Calculations on a C atom (in C6H18N3Ti; bonded to 3 H and N; one of 6 alike) of the adsorbed product of the step Ti(NMe2)4 → Ti(NMe2)3* + NMe2* on bare Ge(100), with buckled dimers (p(2×2)) (coverage 0.78 per nm²) with r²SCAN+rVV10 (remark: the product may have lower forms) yield a shortest bond length C-H of 1.09 Å, a longest bond length C-H of 1.10 Å, a bond length C-N of 1.46 Å and a height above the adsorbate-free surface's top heavy atom of 1.9 Å.
With r²SCAN+rVV10, we obtain for a C atom (in C2H7NOSb; bonded to 3 H and N; C-N 1.47 Å) of the adsorbed product of the step O-Sb(NMe2)2* + H2O → O-Sb(NMe2)(OH)* + HNMe2 (earlier: Sb(NMe2)3 binds at O-H and loses NMe2 as HNMe2) on SiO$_{2}$(101) (α-cristobalite, single SiOH: 4.9 nm⁻²) (adsorbate coverage of 0.61 per nm²) (remark: the product may have lower forms) a shortest bond length C-H of 1.09 Å, a longest bond length C-H of 1.10 Å and a height above the adsorbate-free surface's top heavy atom of 3.0 Å.
Calculations on a C atom (in C6H19N3OTa; bonded to 3 H and N; one of 6 alike) of the adsorbed product of the step O-Ta(NMe2)4* + H2O → O-Ta(NMe2)3(OH)* + HNMe2 (earlier: Ta(NMe2)5 binds at O-H and loses NMe2 as HNMe2) on hydroxylated hexagonal La2O3(0001), with 10.0 OH per nm² (coverage 0.83 per nm²) with r²SCAN+rVV10 (remark: one of several forms of this termination; the surface is metastable, as it has a lower form; the product may have lower forms) yield a shortest bond length C-H of 1.09 Å, a longest bond length C-H of 1.10 Å, a bond length C-N of 1.45 Å and a height above the adsorbate-free surface's top heavy atom of 3.4 Å.
With r²SCAN+rVV10, we obtain for a C atom (bonded to 3 H and N; one of 8 alike) of intact adsorbed Ti(NMe2)4 on bare GaAs(110) surface (adsorbate coverage of 0.74 per nm²) a shortest bond length C-H of 1.09 Å, a longest bond length C-H of 1.10 Å, a bond length C-N of 1.45 Å and a height above the adsorbate-free surface's top heavy atom of 5.3 Å.
Calculations on a C atom (in CH3AlCl; bonded to 3 H and Al) of reacted AlMe2Cl (split into CH3AlCl (on Ge and Si) and CH3 (on Si)) on buckled-dimer Si$_{0.5}$Ge$_{0.5}$(100)p(2×2) surface without adsorbates (adsorbate coverage of 0.82 per nm²) with r²SCAN+rVV10 (remark: one random arrangement of the alloy; other products may be lower) yield a shortest bond length C-H of 1.09 Å, a longest bond length C-H of 1.10 Å, a bond length C-Al of 1.93 Å and a height above the adsorbate-free surface's top heavy atom of 1.8 Å.
With r²SCAN+rVV10, we obtain for a C atom (bonded to 3 H and N; C-N 1.47 Å; one of 3 alike) of intact adsorbed Hf(NEtMe)4 on O-precovered Ru(0001) (0.25 ML, hcp sites, 2×2) (adsorbate coverage of 0.57 per nm²) a shortest bond length C-H of 1.09 Å, a longest bond length C-H of 1.10 Å and a height above the adsorbate-free surface's top heavy atom of 1.8 Å.
Calculations on a C atom (in CH3O; bonded to 3 H and O) of reacted Si(nPr)(OMe)3 (split into C5H13O2Si (on W) and CH3O (on W)) on clean (110) surface of tungsten (adsorbate coverage of 0.67 per nm²) with r²SCAN+rVV10 (remark: other products may be lower) yield a shortest bond length C-H of 1.09 Å, a longest bond length C-H of 1.10 Å, a bond length C-O of 1.41 Å and a height above the adsorbate-free surface's top heavy atom of 3.1 Å.